- chalcopyrite AgGaSe2 (110) surface in I-42d: the study of adsorption in HSE06 (starting from r²SCAN+rVV10's structures) adsorption energy of C by HSE06 5.36 eV